Formula; Space group; Functional; Mean energy of the F centre's absorption band by TDDFT [eV]; Photon energy of the lowest part of the F centre's band by TDDFT [eV]; Splitting of the F centre's band by TDDFT [eV]
matlockite-type BaIF; P4/nmm; TDDFT on the F centre (PBE0, in an embedded cluster); 2.28; 2.26; 0.07